DFT results

PBE0 gives BaGa2SeSTe2 (Ama2) a calculated VBM–CBM gap of 2.68 eV. PBEsol+SOC gives Zr₂Cu₃Si (R-3m) (using the Zr₂Rh₃Si cell parameters) (remark: doubtful: a missing or small moment may come from starting with too little spin, or none) a DOS near E_F (about ±0.2 eV) of 1.419 states/eV per atom and a largest local spin magnetic moment μ_spin of 0.003 μ_B.